Computed values

formula, case, method, remark, result
(101)-oriented alpha-cristobalite SiO₂ with a silanol number of 4.9 OH/nm2 (all single silanols), "reaction O-Sn(NMe2)3* + N2H4 → O-Sn(NMe2)2(NHNH2)* + HNMe2 (co-reactant's ligand exchange; following O-H* + Sn(NMe2)4 → O-Sn(NMe2)3* + HNMe2; the grafted Sn is bonded to one O of the surface), 1.63 nm² supercell", HSE06-D3(BJ)//r²SCAN+rVV10 with a ωB97M-V cluster correction, r2SCAN+rVV10 missed its lab check on barriers; a barrierless path may exist, "ΔE‡ relative to the adsorbed reactants 0.16 eV; E(TS) − E(separated reactants) -0.62 eV; reverse activation barrier E_a,r with respect to the adsorbed products 0.05 eV; effective activation barrier E_eff (maximum height of any state above any preceding state, desorption included) 0.71 eV"
clean germanium (111) surface with a 2×2 array of adatoms, "reaction Si3H8(g) → Si3H7* + H* (dissociative adsorption; Si3H7 goes to the Ge rest atom and H to the Ge adatom) at an adatom and the nearest rest atom (bare Ge and bare Ge), 1.66 nm² surface cell", rev-vdW-DF2//r²SCAN+rVV10, r2SCAN+rVV10 missed its lab check on barriers, "activation energy with respect to the adsorbed reactant 0.70 eV; apparent barrier referenced to separated reactants 0.24 eV; reverse barrier height E_b,rev 1.12 eV; overall barrier height, largest energy difference between any state and a later, higher one 0.70 eV"